Simulation summary

formula	case	theory	remark	isotropic component of the ⁶⁹Ga hyperfine coupling tensor [MHz]	principal value of A(⁶⁹Ga) with the smallest magnitude [MHz]	principal value of A(⁶⁹Ga) with the second-largest magnitude [MHz]	largest-magnitude principal value of the ⁶⁹Ga hyperfine tensor [MHz]
Ga2O3 with an amorphous structure	Ga atom (neighbours O at 1.87, 1.89, 1.92, 1.97 and 1.99 Å; nearest metal Ga at 2.90 Å; 4.7 Å from the defect) at an O vacancy (charge +1; the missing O was bonded to 3 Ga; nearest metals Ga at 1.7 Å, Ga at 2.1 Å, Ga at 2.4 Å, Ga at 3.2 Å and Ga at 3.4 Å)	DFT-r2SCAN	not checked against measurements; a learned potential made the glass; this method's Ga and In couplings were 30 to 70% too small in two measured radicals; the isotropic part lacks core polarization; this form is never the stable one in HSE06	158	154	154	166
InGaZnO4 (amorphous, low density, 4.75 g/cm³)	Ga atom (neighbours O at 1.84, 1.84, 1.84 and 1.88 Å; nearest metal In at 2.94 Å; 4.23 Å from the defect) at an O vacancy holding one H (charge 0; as H on metal; the missing O was bonded to 2 In and 1 Ga; nearest metals Ga at 1.8 Å, In at 2.2 Å, In at 2.4 Å, Ga at 3.3 Å and Zn at 3.3 Å)	HSE06 on r2SCAN geometries	not checked against measurements; a learned potential made the glass; it may ionize in a larger cell; this method's Ga and In couplings were 30 to 70% too small in two measured radicals; the isotropic part lacks core polarization; this form is never the stable one in HSE06	234	227	228	247